When InBSbP (P3m1) is calculated with PBEsol (remark: without LO-TO splitting), the highest optical phonon frequency at Γ is 813 1/cm. When ScGa₂AlN₄ (Cmmm) is calculated with PBEsol, the Debye temperature (elastic) is 790.9 K.